Q: What does transition-state theory on rev-vdW-DF2//r²SCAN+rVV10 give for the reaction SiH3CH3(g) → SiH2CH3* + H* (dissociative adsorption) at two neighbouring rebonded atoms at a step's foot (bare Si and bare Si) on Si(001)-(2×1):H surface with SB steps of the rebonded type, bare only at the reaction site (4.73 nm² cell) (remark: r2SCAN+rVV10 missed its lab check on barriers; the saddle may be that of another motion)?
A: The log10 of the rate constant in s⁻¹ from the adsorbed state at 1000 °C is 11.9.

Task: estimate the transition-state theory on RPBE//r²SCAN+rVV10 result for the etch step (*O)2SiF2 + HF(g) + NH3(g) → (*O)SiF3 + *OH + NH3(g) (HF breaking the Si-O back bond, with NH3 as the proton's relay; once the site has reacted with 1 HF) on amorphous SiO₂ surface with 4.1 OH nm⁻² (at a site where one Si atom starts bonded to F at 1.57, F at 1.58, O at 1.59, O at 1.61 Å, 1.45 nm² cell) (remark: r2SCAN+rVV10 missed its lab check on barriers; a higher saddle may lie on the way; one patch of a glass that a learned potential made; one site of one small amorphous model; the products lie above the transition state; the surface is metastable, as it has a lower form).
Answer: log10 of the rate constant (s⁻¹) from the adsorbed state at 25 °C -0.6, log10 of the rate constant (s⁻¹) from the adsorbed state at 250 °C 5.0 and log10 of the rate constant (s⁻¹) from the adsorbed state at 600 °C 7.9